Simulation summary

* LaScPt₂Si₂ (space group P-3m1, trigonal), (10-10) slab, outermost layer LaSc, subsurface PtSi: r2SCAN work function 2.6 eV